Computed values

compound	space group	case	method	net magnetic moment [μB/atom]
Ca2FePbO6	I4/m, #87	with the lattice vectors of Sr2FePbO6	HSE	0.40